Simulation summary

crystal; system; theory; remark; vacuum level step across the film (positive-polarization side minus negative-polarization side) [eV]
slab model of the orthorhombic Pca21 ZrO₂ (001) surface (free-standing, 3 cation layers); P_s along c, 1 × (OH⁻ on the + face, H⁺ on the − face) adsorbed per cell of area 27 Å²; r2SCAN on r2SCAN+rVV10 geometries; "not checked against measurements; sensitive to the arrangement of H"; -0.25
slab model of the orthorhombic Pca21 Hf₀.₅Zr₀.₅O₂ (101) surface (free-standing, 8 cation layers); P_s along c, interleaved Hf and Zr atomic layers, H⁺(ads) on the negative surface and NH₂⁻(ads) on the positive, 1 each per 37 Å² cell; LDA on r2SCAN+rVV10 geometries; "not checked against measurements; sensitive to the arrangement of H"; 0.31
slab model of the orthorhombic Pca21 HfO₂ (011) surface (free-standing, 8 cation layers); polar c axis, 1 O adsorbed as peroxide per 37 Å² cell on each surface; LDA on r2SCAN+rVV10 geometries; "not checked against measurements; it may have no barrier to the lower form; only metastable"; -1.07